Calculations on ordered TiSe1.75Te0.25 (P3m1, No. 156) with LDA yield an atomic volume of 20.5 A^3/atom. With rigid-ion Morse (force field), we obtain for Mn1 O6 Sc2 Zr1 (R3, No. 146) a B0 of 176 GPa.